Computed values

RPBE gives Li2TaNbS6 in No. 146 a computed smallest direct gap of 0.992 eV.

SevenNet-l3i5 (machine-learned potential) gives Pb2TeSeO6 in No. 6 a lowest optical phonon at the zone centre (negative if imaginary) of 45.16 cm⁻¹.

DFT (LDA) predicts that V3CN2 in No. 155 has a density of 6.363 g/cm³, a mean distance to the nearest neighbour of 2.043 Å, a lattice constant a of 4.720 Å, a lattice constant c of 7.825 Å and a mean distance from the V site to its 6 nearest neighbours of 2.044 Å.

DFT (PBE) gives Li2TiO3 in C2/c (remark: doubtful) a hole mass (harmonic mean over directions) of 1.132 m_e.

PET-MAD-S 1.6 (machine-learned potential) predicts that cotunnite hafnium oxide (-0.75% biaxial strain in the (100) plane) has an energy relative to the unstrained cell of 1.479 meV/atom and a mean in-plane stress, positive in tension of -3.291 GPa.

DFT (PBEsol) gives B2NP in No. 160 (+1.6% uniaxial strain along [0001]) a volume of 8.8 Å³/atom.

SCAN gives orthorhombic palladium disulfide (remark: doubtful: it includes the strain energy of another functional's geometry) an energy of formation of -0.38 eV/atom. Measurements on it find a formation enthalpy of -81.2 kJ/mol (298 K).

hybrid DFT (HSE06) predicts that Pb2ZrHfO6 in No. 225 (on the lattice of Pb2ZrTiO6) has a computed smallest direct gap of 3.480 eV.

PET-OMat-S (machine-learned potential) gives K5CuSe3 in No. 189 (-0.75% biaxial strain in the (0001) plane) an energy relative to the unstrained cell of 0.627 meV/atom and a mean in-plane stress, positive in tension of -0.376 GPa.

optB88-vdW predicts that CdPbSe2 in No. 156 has a computed band gap of 0.84 eV.

DFT (PBE) gives BaCaRu2O6 in P4/mmm (on the lattice of BaCaZr2O6) a density of states within about 0.2 eV of the Fermi level of 0.356 states/eV per atom, a spin polarisation near the Fermi level of -26.77 % and a largest spin moment on one atom of 1.690 μB.

PBE0@PBE gives ZrSi5N8 in No. 82 (on the lattice of GeSi5N8) a computed band gap of 5.60 eV.